- SrCaCuGe2Si (Fmmm), Na substituting for Ca, 1 in 4: AM05 DOS within ~0.4 eV of EF 0.280 states/eV per atom
- In5TaTi6 (Cmmm, No. 65): DFT (r2SCAN) DOS within ~0.4 eV of EF 0.865 states/eV per atom
- TiCoSi (P31m), Re substituting for Si (next to 6 Co and 3 Ti), 1 in 9: DFT (r2SCAN) DOS within ~0.4 eV of EF 0.738 states/eV per atom
- Ga2La6NO (Fm-3m, No. 225), point defect Va_La⁰, 30 atoms per supercell: DFT (PBEsol) DOS within ~0.4 eV of EF 0.659 states/eV per atom
- Cu4Sc3Sn2 (P31m, No. 157), point defect Pt_Cu (9-fold site), site fraction 1/12: DFT (PBEsol) DOS within ~0.4 eV of EF 0.606 states/eV per atom
- Al9NbTi2 (I4/mmm, No. 139), vanadium-on-Ti substitution, site fraction 1/8: r²SCAN+SOC DOS within ~0.4 eV of EF 0.325 states/eV per atom
- Cu4GaSn3Sr2 (P-4m2, No. 115), point defect Va_Cu⁰ (site 1 of 3), 30 atoms per supercell: r²SCAN+SOC DOS within ~0.4 eV of EF 0.428 states/eV per atom
- alpha-Sn (Fd-3m), Re substituting for Sn, 1 in 32: DFT (PBEsol) (remark: doubtful) DOS within ~0.4 eV of EF 0.262 states/eV per atom
- Sr6AuN (C2/m), neutral N vacancy, 32-atom cell: rev-vdW-DF2 DOS within ~0.4 eV of EF 0.809 states/eV per atom
- AlMo5PtTi (Pmm2, No. 25), point defect Pt_Ti⁰, 32 atoms per supercell: hybrid DFT (HSE06) (remark: doubtful: the average over energy may be far from the value at the Fermi level itself, and can even change the other way) DOS within ~0.4 eV of EF 0.608 states/eV per atom
- ZrTiW2Si8 (C222): DFT (PBEsol) DOS within ~0.4 eV of EF 0.347 states/eV per atom
- CeI4Sr (C2/c, No. 15): DFT (LDA) DOS within ~0.4 eV of EF 1.499 states/eV per atom, spin polarization around the Fermi energy 84.01 %, highest spin moment of any atom 1.255 μ_B
- AlPt9Ta2 (P4/mmm, No. 123), point defect C_i⁰, 24 atoms per supercell: hybrid DFT (HSE06) DOS within ~0.4 eV of EF 0.318 states/eV per atom
- PdYZn4 (F-43m, No. 216): r²SCAN+SOC DOS within ~0.4 eV of EF 0.516 states/eV per atom
- Ga7AlN6P2 (P3m1): hybrid DFT (HSE06) DOS within ~0.4 eV of EF 0.031 states/eV per atom
- Sc2C (P-3m1), Ta substituting for Sc, 1 in 18: vdW-DF-cx DOS within ~0.4 eV of EF 0.856 states/eV per atom
- Cu13Zn3 (P-6m2, No. 187): DFT (PBEsol) DOS within ~0.4 eV of EF 0.285 states/eV per atom
- TaNb3Co6Cu2 (Cm), neutral O interstitial, 36-atom cell: hybrid DFT (HSE06) DOS within ~0.4 eV of EF 0.590 states/eV per atom
- GeCr2VSeS5 (P1): BEEF-vdW DOS within ~0.4 eV of EF 0.391 states/eV per atom, spin polarization around the Fermi energy 57.31 %, highest spin moment of any atom 2.807 μ_B
- ordered Hf0.6Ti0.4N (I4/mmm, No. 139), point defect Sn_Hf (site 2 of 2), site fraction 1/15: DFT (r2SCAN) DOS within ~0.4 eV of EF 0.372 states/eV per atom
- Au3Mg2Sc2Zn (P-4m2, No. 115): OFR2 DOS within ~0.4 eV of EF 0.490 states/eV per atom
- La2Ni3Si4Zn (C222, No. 21): DFT (r2SCAN) DOS within ~0.4 eV of EF 0.406 states/eV per atom
- NaCl-type plutonium monophosphide: DFT (PBEsol) DOS within ~0.4 eV of EF 2.858 states/eV per atom, spin polarization around the Fermi energy 94.00 %, highest spin moment of any atom 4.504 μ_B [experimental value: ordered moment = 0.77 μB (NaCl type, for Pu, neutron diffraction)]
- ordered Hf0.75Zr0.25C (P4/mmm, No. 123), point defect H_i⁰, 32 atoms per supercell: hybrid DFT (HSE06) DOS within ~0.4 eV of EF 0.103 states/eV per atom
- CoRh2W (Amm2, No. 38), point defect Cu_Co, site fraction 1/8: hybrid DFT (HSE06) DOS within ~0.4 eV of EF 0.390 states/eV per atom, spin polarization around the Fermi energy 8.75 %, total magnetic moment per cell 11.33 μ_B, highest spin moment of any atom 2.204 μ_B
- NpGe3 (P4/mmm): DFT (r2SCAN) DOS within ~0.4 eV of EF 0.638 states/eV per atom, highest spin moment of any atom 3.360 μ_B
- AgTi2 (I4/mmm, No. 139), point defect Ir_Ti, site fraction 1/18: DFT (r2SCAN) (remark: doubtful: this method may have relaxed the cell to another structure than the given one) DOS within ~0.4 eV of EF 0.801 states/eV per atom
- CuGe3Pd4Sr2 (P-4m2, No. 115), point defect Va_Pd⁰ (site 2 of 3), 30 atoms per supercell: r²SCAN+SOC DOS within ~0.4 eV of EF 0.500 states/eV per atom
- SiTaTi (P31m, No. 157), point defect As_Si (6-fold site), site fraction 1/9: optB86b-vdW (remark: doubtful: the average over energy may be far from the value at the Fermi level itself, and can even change the other way) DOS within ~0.4 eV of EF 0.828 states/eV per atom
- AlIr2NbSr (I-4m2, No. 119), point defect W_Nb, site fraction 1/5: hybrid DFT (HSE06) DOS within ~0.4 eV of EF 0.635 states/eV per atom
- Mo3Se6Te2Ti (Imm2, No. 44), point defect P_Se (next to 3 Mo), site fraction 1/12: DFT (LDA) DOS within ~0.4 eV of EF 0.490 states/eV per atom
- K2O6RuTa (Fm-3m, No. 225): DFT (LDA) (remark: not the ground state) DOS within ~0.4 eV of EF 0.433 states/eV per atom, spin polarization around the Fermi energy 11.45 %, highest spin moment of any atom 0.764 μ_B